DFT results

rhodium monosilicide (RhSi) (Pnma, orthorhombic), interstitial Ar, Ar displaces one Si atom and takes its lattice site, in equilibrium with Ar at 1 bar, neglecting compound formation by RPBE on rescaled r²SCAN geometries (remark: not checked against measurements; the small cell strains the interstitial, raising its energy) → log10 of the solubility in Ar atoms per host atom (100 °C) -132.3, log10 of the solubility in Ar atoms per host atom (400 °C) -76.5, log10 of the solubility in Ar atoms per host atom (800 °C) -50.6
iridium dioxide (IrO2) (P42/mnm, tetragonal), interstitial Ar, argon pressure of 1 bar, provided no compound is formed by PBEsol on rescaled r²SCAN geometries (remark: not checked against measurements) → log10 of the solubility in Ar atoms per host atom (100 °C) -124.7, log10 of the solubility in Ar atoms per host atom (400 °C) -72.4, log10 of the solubility in Ar atoms per host atom (800 °C) -48.2